Formula; Symmetry; System; Theory; Remark; Nearest-neighbor Ar-Zr distance (charge state +4) [Å]
ZrO2; Pca21; interstitial Ar; r2SCAN; this charge state isn't settled; 2.49